Compound & Space group & System & Theory & Remark & Result \\
\hline
sinoite (disilicon dinitride oxide) & - & Pt interstitial defect, lowest-energy state along the hop path & DFT-PBEsol & a rival form or path lies close; not checked against measurements & lowest principal value of the force dipole tensor at defect charge q = 0 (positive when it dilates the crystal) 1.5 eV; intermediate eigenvalue of the elastic dipole tensor in charge state 0 (positive for lattice expansion) 4.2 eV; largest eigenvalue of the defect force-dipole tensor at charge 0 (positive when the defect expands the lattice) 5.0 eV \\
4H-carborundum & - & pair made of an Al substitutional on Si and a B substitutional on Si, global-minimum configuration found for each charge state & DFT (r2SCAN) & not checked against measurements & minimum principal component of the elastic dipole tensor, charge state -1, Fermi level at the valence band maximum (positive for expansion) -2.9 eV; intermediate principal value of the elastic dipole tensor (positive = expansive) for charge state -1, Fermi level at the VBM -1.1 eV; largest eigenvalue of the defect force-dipole tensor at charge -1, with the Fermi level at the valence band edge (positive when the defect expands the lattice) 3.5 eV \\
α-calcium difluoride & - & pair made of an O substitutional on F and a missing F atom, global-minimum configuration found for each charge state & DFT (r2SCAN) & not checked against measurements & lowest principal value of the force dipole tensor at defect charge q = 0 (positive when it dilates the crystal) -0.2 eV; intermediate eigenvalue of the elastic dipole tensor in charge state 0 (positive for lattice expansion) 1.0 eV; largest eigenvalue of the defect force-dipole tensor at charge 0 (positive when the defect expands the lattice) 1.2 eV \\
α-aluminium oxide & - & pair made of a Si substitutional on Al and a Zn substitutional on Al, global-minimum configuration found for each charge state & DD-r²SCAN & not checked against measurements & lowest principal value of the force dipole tensor at defect charge q = 0 (positive when it dilates the crystal) 2.7 eV; intermediate eigenvalue of the elastic dipole tensor in charge state 0 (positive for lattice expansion) 3.3 eV; largest eigenvalue of the defect force-dipole tensor at charge 0 (positive when the defect expands the lattice) 3.3 eV \\
baddeleyite-type hafnium dioxide & - & pair made of a W substitutional on Hf and an Y substitutional on Hf, global-minimum configuration found for each charge state & DFT (r2SCAN) & not checked against measurements & minimum principal component of the elastic dipole tensor, charge state +1, Fermi level at the valence band maximum (positive for expansion) -0.8 eV; intermediate principal value of the elastic dipole tensor (positive = expansive) for charge state +1, Fermi level at the VBM 2.6 eV; largest eigenvalue of the defect force-dipole tensor at charge +1, with the Fermi level at the valence band edge (positive when the defect expands the lattice) 4.8 eV \\
diamond-cubic germanium & - & pair made of Bi at a substitutional site and N at a substitutional site, global-minimum configuration found for each charge state & DD-r²SCAN & - & lowest principal value of the force dipole tensor at defect charge q = 0 (positive when it dilates the crystal) -9.4 eV; intermediate eigenvalue of the elastic dipole tensor in charge state 0 (positive for lattice expansion) -9.4 eV; largest eigenvalue of the defect force-dipole tensor at charge 0 (positive when the defect expands the lattice) 8.9 eV \\
cubic indium sesquioxide & - & pair made of a Ga substitutional on In and a F interstitial defect, global-minimum configuration found for each charge state & hybrid DFT (HSE06) & not checked against measurements & minimum principal component of the elastic dipole tensor, charge state -1, Fermi level at the valence band maximum (positive for expansion) -5.2 eV; intermediate principal value of the elastic dipole tensor (positive = expansive) for charge state -1, Fermi level at the VBM -0.8 eV; largest eigenvalue of the defect force-dipole tensor at charge -1, with the Fermi level at the valence band edge (positive when the defect expands the lattice) 1.4 eV \\
monoclinic ZrO2 & P21/c & N on O's site next to Y on Zr's site, in its lowest form at each charge & DD-r²SCAN & not checked against measurements & minimum principal component of the elastic dipole tensor, charge state +4, Fermi level at the valence band maximum (positive for expansion) 11.7 eV; intermediate principal value of the elastic dipole tensor (positive = expansive) for charge state +4, Fermi level at the VBM 25.2 eV; largest eigenvalue of the defect force-dipole tensor at charge +4, with the Fermi level at the valence band edge (positive when the defect expands the lattice) 27.0 eV \\
zinc-blende gallium monoarsenide & F$\bar{4}$3m & Ir interstitial defect, global-minimum configuration found for each charge state & DFT (r2SCAN) & - & lowest principal value of the force dipole tensor at defect charge q = 0 (positive when it dilates the crystal) 5.5 eV; intermediate eigenvalue of the elastic dipole tensor in charge state 0 (positive for lattice expansion) 7.3 eV; largest eigenvalue of the defect force-dipole tensor at charge 0 (positive when the defect expands the lattice) 12.4 eV \\
wurtzite gallium mononitride & - & pair made of a Cd substitutional on Ga and a Zn substitutional on Ga, global-minimum configuration found for each charge state & hybrid DFT (HSE06) & not checked against measurements & minimum principal component of the elastic dipole tensor, charge state -1, Fermi level at the valence band maximum (positive for expansion) 7.6 eV; intermediate principal value of the elastic dipole tensor (positive = expansive) for charge state -1, Fermi level at the VBM 13.9 eV; largest eigenvalue of the defect force-dipole tensor at charge -1, with the Fermi level at the valence band edge (positive when the defect expands the lattice) 16.6 eV \\
beta-Ga2O3 & C2/m & S on O's site next to a vacancy of Ga, in its lowest form at each charge & DFT (r2SCAN) & not checked against measurements & minimum principal component of the elastic dipole tensor, charge state -3, Fermi level at the valence band maximum (positive for expansion) -3.5 eV; intermediate principal value of the elastic dipole tensor (positive = expansive) for charge state -3, Fermi level at the VBM 11.9 eV; largest eigenvalue of the defect force-dipole tensor at charge -3, with the Fermi level at the valence band edge (positive when the defect expands the lattice) 19.6 eV \\
rhombohedral LaAlO3 & R-3c & F on O's site next to a vacancy of La, in its lowest form at each charge & hybrid DFT (HSE06) & rough, as the host's stress is far from linear; not checked against measurements & minimum principal component of the elastic dipole tensor, charge state -2, Fermi level at the valence band maximum (positive for expansion) -7.1 eV; intermediate principal value of the elastic dipole tensor (positive = expansive) for charge state -2, Fermi level at the VBM 0.8 eV; largest eigenvalue of the defect force-dipole tensor at charge -2, with the Fermi level at the valence band edge (positive when the defect expands the lattice) 5.3 eV \\
diamond cubic elemental silicon & Fd$\bar{3}$m & pair made of Al at a substitutional site and Pt at a substitutional site, global-minimum configuration found for each charge state & DD-r²SCAN & - & minimum principal component of the elastic dipole tensor, charge state +1, Fermi level at the valence band maximum (positive for expansion) 0.6 eV; intermediate principal value of the elastic dipole tensor (positive = expansive) for charge state +1, Fermi level at the VBM 3.0 eV; largest eigenvalue of the defect force-dipole tensor at charge +1, with the Fermi level at the valence band edge (positive when the defect expands the lattice) 3.0 eV \\
rutile germanium oxide & - & pair made of an As substitutional on Ge and a Sb substitutional on Ge, global-minimum configuration found for each charge state & DFT (r2SCAN) & the pair may not be bound; not checked against measurements & minimum principal component of the elastic dipole tensor, charge state +2, Fermi level at the valence band maximum (positive for expansion) 7.4 eV; intermediate principal value of the elastic dipole tensor (positive = expansive) for charge state +2, Fermi level at the VBM 12.5 eV; largest eigenvalue of the defect force-dipole tensor at charge +2, with the Fermi level at the valence band edge (positive when the defect expands the lattice) 12.6 eV \\
zinc-blende indium monophosphide & - & pair made of a Cd substitutional on In and a missing P atom, global-minimum configuration found for each charge state & DD-r²SCAN & - & minimum principal component of the elastic dipole tensor, charge state +2, Fermi level at the valence band maximum (positive for expansion) 8.3 eV; intermediate principal value of the elastic dipole tensor (positive = expansive) for charge state +2, Fermi level at the VBM 11.0 eV; largest eigenvalue of the defect force-dipole tensor at charge +2, with the Fermi level at the valence band edge (positive when the defect expands the lattice) 11.0 eV \\
wurtzite aluminium nitride & - & pair made of a Be substitutional on Al and a Ca substitutional on Al, global-minimum configuration found for each charge state & DFT (r2SCAN) & the pair may not be bound; not checked against measurements & minimum principal component of the elastic dipole tensor, charge state -2, Fermi level at the valence band maximum (positive for expansion) -3.4 eV; intermediate principal value of the elastic dipole tensor (positive = expansive) for charge state -2, Fermi level at the VBM 20.3 eV; largest eigenvalue of the defect force-dipole tensor at charge -2, with the Fermi level at the valence band edge (positive when the defect expands the lattice) 20.4 eV \\
cubic aluminium arsenide & - & pair made of an O substitutional on As and a Si substitutional on Al, global-minimum configuration found for each charge state & DD-r²SCAN & not checked against measurements & minimum principal component of the elastic dipole tensor, charge state +1, Fermi level at the valence band maximum (positive for expansion) -17.6 eV; intermediate principal value of the elastic dipole tensor (positive = expansive) for charge state +1, Fermi level at the VBM -17.6 eV; largest eigenvalue of the defect force-dipole tensor at charge +1, with the Fermi level at the valence band edge (positive when the defect expands the lattice) 0.7 eV \\
wurtzite beryllium monoxide & - & In interstitial defect, lowest-energy state along the hop path & DFT (r2SCAN) & a rival form or path lies close; not checked against measurements & minimum principal component of the elastic dipole tensor, charge state +1, Fermi level at the valence band maximum (positive for expansion) 29.8 eV; intermediate principal value of the elastic dipole tensor (positive = expansive) for charge state +1, Fermi level at the VBM 33.8 eV; largest eigenvalue of the defect force-dipole tensor at charge +1, with the Fermi level at the valence band edge (positive when the defect expands the lattice) 48.7 eV \\
zinc-blende gallium monophosphide & - & pair made of a Hf substitutional on Ga and a missing Ga atom, lowest-energy state along the hop path & DFT-PBEsol & a rival form or path lies close; not checked against measurements & minimum principal component of the elastic dipole tensor, charge state -2, Fermi level at the valence band maximum (positive for expansion) -9.1 eV; intermediate principal value of the elastic dipole tensor (positive = expansive) for charge state -2, Fermi level at the VBM -4.9 eV; largest eigenvalue of the defect force-dipole tensor at charge -2, with the Fermi level at the valence band edge (positive when the defect expands the lattice) -3.0 eV \\
cubic scandium(III) oxide & Ia$\bar{3}$ & pair made of an Al substitutional on Sc and a missing O atom, global-minimum configuration found for each charge state & hybrid DFT (HSE06) & not checked against measurements & lowest principal value of the force dipole tensor at defect charge q = 0 (positive when it dilates the crystal) -10.3 eV; intermediate eigenvalue of the elastic dipole tensor in charge state 0 (positive for lattice expansion) -8.1 eV; largest eigenvalue of the defect force-dipole tensor at charge 0 (positive when the defect expands the lattice) -7.5 eV \\
α-quartz silicon(IV) oxide & P3$_{2}$21 & pair made of a Ga substitutional on Si and a Mg substitutional on Si, global-minimum configuration found for each charge state & DD-r²SCAN & the supercell may bias an open shell's anisotropy; not checked against measurements & lowest principal value of the force dipole tensor at defect charge q = 0 (positive when it dilates the crystal) -8.0 eV; intermediate eigenvalue of the elastic dipole tensor in charge state 0 (positive for lattice expansion) 3.3 eV; largest eigenvalue of the defect force-dipole tensor at charge 0 (positive when the defect expands the lattice) 9.9 eV \\
cubic diamond (carbon) & - & Cr at a substitutional site, global-minimum configuration found for each charge state & DFT (r2SCAN) & - & minimum principal component of the elastic dipole tensor, charge state -1, Fermi level at the valence band maximum (positive for expansion) 26.6 eV; intermediate principal value of the elastic dipole tensor (positive = expansive) for charge state -1, Fermi level at the VBM 26.6 eV; largest eigenvalue of the defect force-dipole tensor at charge -1, with the Fermi level at the valence band edge (positive when the defect expands the lattice) 33.3 eV \\
zirconium(IV) silicate & I4$_{1}$/amd & pair made of an Al substitutional on Si and a P substitutional on Si, global-minimum configuration found for each charge state & HSEsol & not checked against measurements & lowest principal value of the force dipole tensor at defect charge q = 0 (positive when it dilates the crystal) 3.3 eV; intermediate eigenvalue of the elastic dipole tensor in charge state 0 (positive for lattice expansion) 3.3 eV; largest eigenvalue of the defect force-dipole tensor at charge 0 (positive when the defect expands the lattice) 6.1 eV \\
MgO & Fm-3m & Ga on Mg's site next to N on O's site, in its lowest form at each charge & DD-r²SCAN & the pair may not be bound; the supercell may bias an open shell's anisotropy; not checked against measurements & minimum principal component of the elastic dipole tensor, charge state +2, Fermi level at the valence band maximum (positive for expansion) 4.8 eV; intermediate principal value of the elastic dipole tensor (positive = expansive) for charge state +2, Fermi level at the VBM 6.8 eV; largest eigenvalue of the defect force-dipole tensor at charge +2, with the Fermi level at the valence band edge (positive when the defect expands the lattice) 6.8 eV \\
CuAu-I ordered In$_{0.5}$Ga$_{0.5}$As & - & Sb substitutional on Ga, atomically ordered alloy, global-minimum geometry for each charge state q & DFT (r2SCAN) & not checked against measurements & minimum principal component of the elastic dipole tensor, charge state +1, Fermi level at the valence band maximum (positive for expansion) 5.9 eV; intermediate principal value of the elastic dipole tensor (positive = expansive) for charge state +1, Fermi level at the VBM 9.3 eV; largest eigenvalue of the defect force-dipole tensor at charge +1, with the Fermi level at the valence band edge (positive when the defect expands the lattice) 9.3 eV \\
ordered Hf$_{0.5}$Zr$_{0.5}$O$_{2}$ & Pc & pair made of a Ta substitutional on Hf and a missing O atom, atomically ordered alloy, global-minimum geometry for each charge state q & hybrid DFT (HSE06) & not checked against measurements & minimum principal component of the elastic dipole tensor, charge state +1, Fermi level at the valence band maximum (positive for expansion) -10.6 eV; intermediate principal value of the elastic dipole tensor (positive = expansive) for charge state +1, Fermi level at the VBM -8.6 eV; largest eigenvalue of the defect force-dipole tensor at charge +1, with the Fermi level at the valence band edge (positive when the defect expands the lattice) -2.7 eV \\
wurtzite zinc monoxide & - & pair made of a Na substitutional on Zn and a Na substitutional on Zn, global-minimum configuration found for each charge state & hybrid DFT (HSE06) & the pair may not be bound; not checked against measurements & minimum principal component of the elastic dipole tensor, charge state -2, Fermi level at the valence band maximum (positive for expansion) 8.5 eV; intermediate principal value of the elastic dipole tensor (positive = expansive) for charge state -2, Fermi level at the VBM 10.1 eV; largest eigenvalue of the defect force-dipole tensor at charge -2, with the Fermi level at the valence band edge (positive when the defect expands the lattice) 10.2 eV \\
cubic cadmium(II) telluride & - & pair made of a missing Te atom and a H interstitial defect, global-minimum configuration found for each charge state & DD-r²SCAN & not checked against measurements & minimum principal component of the elastic dipole tensor, charge state +1, Fermi level at the valence band maximum (positive for expansion) -4.4 eV; intermediate principal value of the elastic dipole tensor (positive = expansive) for charge state +1, Fermi level at the VBM 1.5 eV; largest eigenvalue of the defect force-dipole tensor at charge +1, with the Fermi level at the valence band edge (positive when the defect expands the lattice) 2.0 eV \\
rutile tin(IV) oxide & P4$_{2}$/mnm & pair made of a Zr substitutional on Sn and a missing Sn atom, lowest-energy state along the hop path & DFT-PBEsol & not checked against measurements & minimum principal component of the elastic dipole tensor, charge state -4, Fermi level at the valence band maximum (positive for expansion) 12.7 eV; intermediate principal value of the elastic dipole tensor (positive = expansive) for charge state -4, Fermi level at the VBM 16.8 eV; largest eigenvalue of the defect force-dipole tensor at charge -4, with the Fermi level at the valence band edge (positive when the defect expands the lattice) 18.2 eV \\
HfSiO4 & I41/amd & F on O's site next to N on O's site, in its lowest form at each charge & DFT (r2SCAN) & not checked against measurements & lowest principal value of the force dipole tensor at defect charge q = 0 (positive when it dilates the crystal) 1.6 eV; intermediate eigenvalue of the elastic dipole tensor in charge state 0 (positive for lattice expansion) 2.6 eV; largest eigenvalue of the defect force-dipole tensor at charge 0 (positive when the defect expands the lattice) 9.3 eV \\
dicopper oxide & Pn$\bar{3}$m & K interstitial defect, lowest-energy state along the hop path & DFT-PBEsol & a rival form or path lies close; not checked against measurements & minimum principal component of the elastic dipole tensor, charge state +1, Fermi level at the valence band maximum (positive for expansion) 10.5 eV; intermediate principal value of the elastic dipole tensor (positive = expansive) for charge state +1, Fermi level at the VBM 12.8 eV; largest eigenvalue of the defect force-dipole tensor at charge +1, with the Fermi level at the valence band edge (positive when the defect expands the lattice) 14.4 eV \\
cubic boron monoarsenide & - & pair made of a C substitutional on As and a Si substitutional on B, global-minimum configuration found for each charge state & hybrid DFT (HSE06) & not checked against measurements & lowest principal value of the force dipole tensor at defect charge q = 0 (positive when it dilates the crystal) -4.9 eV; intermediate eigenvalue of the elastic dipole tensor in charge state 0 (positive for lattice expansion) -4.9 eV; largest eigenvalue of the defect force-dipole tensor at charge 0 (positive when the defect expands the lattice) -3.4 eV \\